First-principles data

At the DFT (PBEsol) level, the band of the bend of OH bonded to Hf and Zr (the higher in wavenumber of 2 such; one mode per cell) at the reacting site after the step O-H* + HfCl4 → O-HfCl3* + HCl on hydroxylated (-111)-oriented monoclinic ZrO2 surface with 4.5 × 10¹⁴ bridging OH/cm² (1.3 nm² cell) (remark: such values missed their lab check in r2SCAN+rVV10; the product may have lower forms) shows a vibrational frequency in the harmonic approximation of 727 cm⁻¹.